DFT results

Compound	Space group	Case	Method	Surface energy [J/m²]
YFeB<sub>2</sub>	#62	(0 1 1) surface	r2SCAN	2.02
Ga4GeSb2Te	I-42m	(110) surface	r2SCAN+rVV10	0.70